At the HSE06-D3(BJ)//r2SCAN+rVV10 level, a neutral Si atom on Ga's site in clean GaAs(001) with the β2(2×4) reconstruction (2.55 nm² cell) (remark: r2SCAN+rVV10 missed its lab check; the reference has a trapped carrier, so it depends on that one's depth) shows a segregation energy from the sixth atomic layer to the second atomic layer (a fourfold site) (negative if favourable) of -0.32 eV and a segregation energy from the sixth atomic layer to the second atomic layer (a threefold site) (negative if favourable) of -0.21 eV.
According to ωB97M-V//r2SCAN+rVV10, a neutral Al atom on Ga's site in clean GaAs(001) with the β2(2×4) reconstruction (2.55 nm² cell) (remark: r2SCAN+rVV10 missed its lab check) has a segregation energy from the sixth atomic layer to the second atomic layer (a fourfold site) (negative if favourable) of 0.02 eV, a segregation energy from the sixth atomic layer to the second atomic layer (a threefold site) (negative if favourable) of 0.26 eV and a layer-6-to-layer-4 segregation energy, negative values favour segregation of 0.01 eV.